DFT results

BLYP gives Ca2Sc2O5 (P4/mmm, #123) a calculated bandgap energy of 2.4 eV. HSE06+D3(BJ) predicts that TaSe2 (R-3m) (+2.25% shear strain between [1-100] and [11-20]) has a calculated bandgap energy of 0.0 eV. When unstrained TaSe2 (phase not stated) is measured, the band gap is 0 eV (a metal, no gap).